Simulation summary

When the reaction O-H* + HfCpCl3 → O-Hf(C5H5)Cl2* + HCl (HfCpCl3 = trichloro(cyclopentadienyl)hafnium) at a full inhibitor layer of acetylacetone (enol) (bound by Hacac + OH* → C5H7O2* + H2O; 3.3 per nm²), less one molecule per cell, on non-crystalline HfO2 with 6.7 surface OH groups per square nanometer (in-plane cell area 1.19 nm²) is calculated with r2SCAN+rVV10 (remark: not checked against measurements; from a constrained structure, not a true saddle; one patch of a glass that a learned potential made; the inhibitors move aside, over an unknown barrier; the true top may be higher), the TS energy relative to separated reactants is 0.27 eV, the ETS − EIS, with the adsorbed state as initial state (IS) is 0.78 eV and the inhibitor-induced shift in transition-state energy (inhibited minus uninhibited surface, each at its best site) is 1.48 eV.
When the reaction [C3H7O]* + MoO2Cl2 → Cl* + [C3H7O]MoO2Cl at a full inhibitor layer of isopropanol (bound by iPrOH → C3H7O* + ½ H2; 5.0 per nm²), less one molecule per cell, on clean TiN(100) surface (in-plane cell area 1.78 nm²) is calculated with optB88-vdW//r2SCAN+rVV10 (remark: not checked against measurements), the TS energy relative to separated reactants is -1.06 eV, the ETS − EIS, with the adsorbed state as initial state (IS) is 0.53 eV and the reaction energy including product desorption, relative to the separated reactants is -0.06 eV.
We ran r2SCAN+rVV10 on the reaction Ru(tmm)(CO)3 → RuC7H6O3* (in which the surface's O-H bond parts; Ru(tmm)(CO)3 = tricarbonyl(trimethylenemethane)ruthenium) at a full inhibitor layer of aniline (bound by aniline + OH* → C6H6N* + H2O; 3.3 per nm²) on hexagonal La2O3(0001) surface with a hydroxyl density of 10.0 OH/nm² (in-plane cell area 1.20 nm²) (remark: not checked against measurements; the inhibitors move aside, over an unknown barrier; the slab has a lower form; the surface has many forms, and lower ones may exist) and found that its TS energy relative to separated reactants is 1.13 eV, its ETS − EIS, with the adsorbed state as initial state (IS) is 1.83 eV and its inhibitor-induced shift in transition-state energy (inhibited minus uninhibited surface, each at its best site) is 1.32 eV.
When the reaction [C7H5O2]* + MoO2Cl2 → Cl* + [C7H5O2]MoO2Cl* at a full inhibitor layer of benzoic acid (bound by PhCOOH → C7H5O2* + ½ H2; 2.0 per nm²) on clean (110) facet of Mo (in-plane cell area 1.54 nm²) is calculated with r2SCAN+rVV10 (remark: not checked against measurements; a lower path may exist; from a constrained structure, not a true saddle; the top may be a constrained point on the way into the layer), the TS energy relative to separated reactants is -0.66 eV.
When the reaction HfCl4 → HfCl3* + Cl* at a full inhibitor layer of imidazole (bound by imidazole → C3H3N2* + ½ H2; 6.1 per nm²), less one molecule per cell, on clean (110) facet of W (in-plane cell area 1.48 nm²) is calculated with rev-vdW-DF2//r2SCAN+rVV10 (remark: not checked against measurements; an unconfirmed saddle; the inhibitors move aside, over an unknown barrier), the TS energy relative to separated reactants is -0.92 eV, the ETS − EIS, with the adsorbed state as initial state (IS) is 0.18 eV and the inhibitor-induced shift in transition-state energy (inhibited minus uninhibited surface, each at its best site) is 1.70 eV.
We ran RPBE//r2SCAN+rVV10 on the reaction C2H5S* + H2 → C2H6S + H* at a full inhibitor layer of diethyl sulfide (bound by Et2S → C2H5S* + C2H5*; 2.5 per nm²) on clean (0001) facet of Ru (in-plane cell area 1.57 nm²) (remark: r2SCAN+rVV10 missed its lab check on layers' densities and losses; the reference surface relaxed to a lower form) and found that its TS energy relative to separated reactants is 1.25 eV, its adsorbed-product state energy with respect to the isolated reactants is 1.20 eV, its reaction energy including product desorption, relative to the separated reactants is 0.49 eV and its product desorption energy is -0.71 eV.
When the reaction [C4H9S]* + TiI4 → I* + [C4H9S]TiI3 at a full inhibitor layer of butanethiol (bound by BuSH → C4H9S* + ½ H2; 6.1 per nm²), less one molecule per cell, on clean (111) facet of Cu (in-plane cell area 1.48 nm²) is calculated with r2SCAN+rVV10 (remark: not checked against measurements; from a constrained structure, not a true saddle; the top may be a constrained point on the way into the layer), the TS energy relative to separated reactants is 0.61 eV.
We ran rev-vdW-DF2//r2SCAN+rVV10 on the reaction Ru(Et-chd)* + H2 → RuH(Et-chd·H)* on amorphous Ta2O5 with 4.7 OH per nm², carrying the product of Ru(PhEt)(Et-chd) → RuC8H12* + C8H10* (and then C8H10 leaves to the gas) (in-plane cell area 1.27 nm²) (remark: not checked against measurements; a barrierless path may exist; a lower path may exist; one patch of a glass that a learned potential made; the precursor's own reaction is doubtful; the slab has a lower form) and found that its TS energy relative to separated reactants is 0.60 eV and its largest barrier from a minimum on the path itself is 0.93 eV.
We ran rev-vdW-DF2//r2SCAN+rVV10 on the reaction CoCp2 → Co(C5H5)* + C5H5* (CoCp2 = bis(cyclopentadienyl)cobalt) at a full inhibitor layer of acetic acid (bound by AcOH → C2H3O2* + ½ H2; 6.8 per nm²) on clean (0001) facet of Co (in-plane cell area 1.47 nm²) (remark: not checked against measurements; a structure isn't fully relaxed; a surface atom is drawn up, over an unknown barrier; from a constrained structure, not a true saddle) and found that its TS energy relative to separated reactants is 4.22 eV and its inhibitor-induced shift in transition-state energy (inhibited minus uninhibited surface, each at its best site) is 5.08 eV.
When the reaction HfCl4 → HfCl3* + Cl* at a full inhibitor layer of (dimethylamino)trimethylsilane (bound by SiMe3(NMe2) → SiC5H14N* + ½ H2; 1.9 per nm²), less one molecule per cell, on uncovered cubic TaN(100) in a distorted form (in-plane cell area 1.54 nm²) is calculated with r2SCAN+rVV10 (remark: not checked against measurements; its electronic state is in doubt; the ideal slab's distortion is peculiar to this cell), the TS energy relative to separated reactants is -2.77 eV, the ETS − EIS, with the adsorbed state as initial state (IS) is 0.50 eV and the adsorbed-product state energy with respect to the isolated reactants is -3.22 eV.
When the reaction O-H* + MoCl5 → O-MoCl4* + HCl on rutile SnO2(110), hydroxylated (terminal OH: 4.7 nm⁻², bridging OH: 4.7 nm⁻²) (in-plane cell area 1.29 nm²) is calculated with rev-vdW-DF2//r2SCAN+rVV10 (remark: r2SCAN+rVV10 missed its lab check on barriers; other bonds change too; sensitive to the slab's thickness; the saddle may be that of another motion), the TS energy relative to separated reactants is -0.91 eV.
We ran optB88-vdW//r2SCAN+rVV10 on the reaction Ru(tmm)(CO)3 → Ru(tmm)(CO)2* + CO* (Ru(tmm)(CO)3 = tricarbonyl(trimethylenemethane)ruthenium) at a full inhibitor layer of (dimethylamino)trimethylsilane (bound by SiMe3(NMe2) → SiC4H12N* + CH3*; 1.1 per nm²) on bare WC(0001), W termination (in-plane cell area 0.88 nm²) (remark: not checked against measurements) and found that its TS energy relative to separated reactants is -2.98 eV, its ETS − EIS, with the adsorbed state as initial state (IS) is 0.16 eV, its inhibitor-induced shift in transition-state energy (inhibited minus uninhibited surface, each at its best site) is 2.25 eV and its adsorbed-product state energy with respect to the isolated reactants is -3.34 eV.